[AM05] NiAl [R-3m], started as C2/m: transverse speed of sound in a polycrystal = 3.478 km/s, elastic Debye temperature = 503.2 K
[DFT-PBE] TiW2 [Fmmm]: transverse speed of sound in a polycrystal = 2.461 km/s, elastic Debye temperature = 324.9 K
[DFT-PBEsol] tetragonal Ga₂AlP₃ [No. 119]: transverse speed of sound in a polycrystal = 3.773 km/s, elastic Debye temperature = 455.6 K
[PET-OMAD-S (machine-learned potential)] R8 Si [No. 148]: transverse speed of sound in a polycrystal = 3.963 km/s, elastic Debye temperature = 505.4 K; vs measured: Si (Fd-3m): transverse speed of sound 5.32 km/s (298 K, quasi-isotropic), Debye temperature 625 K (approximate value)